DFT results

rock-salt barium selenide (210), BaSe-terminated, with BaSe beneath; r2SCAN+rVV10; outward displacement of the outermost Ba atoms relative to the slab centre -0.11 angstrom; outward displacement of the outermost Se atoms relative to the slab centre -0.05 angstrom
Ti<sub>2</sub>PdC (10-10) (#194), terminated by Pd (out of Ti<sub>2</sub>Pd), with 2 Ti (out of Ti<sub>2</sub>Pd) and 2 C beneath; DFT (r2SCAN); outward displacement of the outermost Pd atoms relative to the slab centre -0.31 angstrom
In<sub>6</sub>MoO<sub>12</sub> (10-11) (#148), InO<sub>2</sub>-terminated, with In beneath; DFT (r2SCAN); outward displacement of the outermost In atoms relative to the slab centre -0.22 angstrom
CaMgB<sub>14</sub> (010) (#74), terminated by half a layer of CaMg, with B beneath; DFT (r2SCAN); outward displacement of the outermost Ca atoms relative to the slab centre -0.12 angstrom; outward displacement of the outermost Mg atoms relative to the slab centre 0.27 angstrom